Computed values

Within TASK, interstitial O near the interface of amorphous HfO2 on amorphous In2O3 (1.4 Å into the amorphous In2O3 from interface 1, bonded to 2 In + 1 O at charge +2, bonded to 4 In at charge -2) (remark: one site in one model; the glass itself may hold the carrier; not converged with the cell's size; the same calculation in HSE06 missed its lab check) is found to have an ε(0/-2) − E<sub>VBM</sub>, a-In<sub>2</sub>O<sub>3</sub> of 0.88 eV.